1. AlNi3 (Pm-3m), randomly placed interstitial O atoms, concentration of 12.0 per 100 lattice sites, magnetic moments initialized parallel: r2SCAN on PBEsol geometries (remark: any ferromagnetism of this host is weak, and may not be real; this functional tends to overestimate metals' moments) average local moment magnitude 0.25 μB, maximum magnitude of the on-site magnetic moment 0.92 μB